When Y3Sc2 in R-3m is calculated with PET-OMat-S (machine-learned potential) (remark: without LO-TO splitting), the highest Γ-point phonon frequency is 163 1/cm.

When rhombohedral BaGe₂Mg₂Zn₂ in R-3m, No. 166 is calculated with PET-OMat-S (machine-learned potential) (remark: without LO-TO splitting), the highest Γ-point phonon frequency is 261 1/cm.

We ran PET-OMAD-S+D3(BJ) (machine-learned potential) on Ga4TeS3 in Cm (remark: without LO-TO splitting) and found that its highest Γ-point phonon frequency is 348 1/cm.

When Ba4PdAu in C2/c is calculated with SevenNet-l3i5 (machine-learned potential) (remark: without LO-TO splitting), the highest Γ-point phonon frequency is 105 1/cm.

We ran PBEsol on monoclinic Au₃CuIn in P2₁/c, No. 14 (remark: without LO-TO splitting) and found that its highest Γ-point phonon frequency is 188 1/cm.

When orthorhombic CoH₃Sc in Cmcm, No. 63 is calculated with PBEsol (remark: without LO-TO splitting), the highest Γ-point phonon frequency is 1743 1/cm.

When Ga4GeSb2Te in I-42m is calculated with PBEsol (remark: without LO-TO splitting), the highest Γ-point phonon frequency is 266 1/cm.

When TiV2Si6 in C222 is calculated with PBEsol (remark: without LO-TO splitting), the highest Γ-point phonon frequency is 426 1/cm.

When monoclinic Cu₆GeZn₅ in P2/m, No. 10 is calculated with PET-OMat-S (machine-learned potential) (remark: without LO-TO splitting), the highest Γ-point phonon frequency is 215 1/cm.

We ran PBEsol on Nb2FeGa3 in P63/mmc (remark: without LO-TO splitting) and found that its highest Γ-point phonon frequency is 364 1/cm.

We ran SevenNet-l3i5+D3(BJ) (machine-learned potential) on InGaSe2 in Imm2 (remark: without LO-TO splitting) and found that its highest Γ-point phonon frequency is 265 1/cm.

When orthorhombic CoCr₃ in Cmcm, No. 63 is calculated with PET-OMat-S (machine-learned potential) (remark: without LO-TO splitting), the highest Γ-point phonon frequency is 316 1/cm.

When CuGeSiP3 in Cm is calculated with PET-OMAD-S (machine-learned potential) (remark: without LO-TO splitting), the highest Γ-point phonon frequency is 488 1/cm.

When trigonal Br₆CsSbSr in P312, No. 149 is calculated with PBEsol (remark: without LO-TO splitting), the highest Γ-point phonon frequency is 176 1/cm.

We ran PET-OMat-S (machine-learned potential) on tetragonal GaGeLaPd₂ in P4/nmm, No. 129 (remark: without LO-TO splitting) and found that its highest Γ-point phonon frequency is 210 1/cm.

When Ti5Ru4Pd in P4/mmm is calculated with PET-OMat-S (machine-learned potential) (remark: without LO-TO splitting), the highest Γ-point phonon frequency is 347 1/cm.

When tetragonal Co₅Mn in P4/mmm, No. 123 is calculated with MEAM (force field) (remark: without LO-TO splitting), the highest Γ-point phonon frequency is 242 1/cm.

We ran EAM (force field) on cubic CuMg₂Ni in Fm-3m, No. 225 (remark: without LO-TO splitting) and found that its highest Γ-point phonon frequency is 286 1/cm.

We ran PET-OMat-S (machine-learned potential) on rhombohedral V₄W in R-3m, No. 166 (remark: without LO-TO splitting) and found that its highest Γ-point phonon frequency is 242 1/cm.

When orthorhombic Cu₅Zn₆ in Immm, No. 71 is calculated with PBEsol (remark: without LO-TO splitting), the highest Γ-point phonon frequency is 243 1/cm.

When tetragonal PRh₃Y in I4mm, No. 107 is calculated with PET-OMAD-S (machine-learned potential) (remark: without LO-TO splitting), the highest Γ-point phonon frequency is 468 1/cm.

When PdAuIn4 in P4/mmm is calculated with PBEsol (remark: without LO-TO splitting), the highest Γ-point phonon frequency is 168 1/cm.

We ran PBEsol on hexagonal Mn₅Rh in P-62m, No. 189 (remark: without LO-TO splitting) and found that its highest Γ-point phonon frequency is 281 1/cm.

When trigonal Co₃Ir₂Rh in P3m1, No. 156 is calculated with r2SCAN (remark: without LO-TO splitting), the highest Γ-point phonon frequency is 270 1/cm.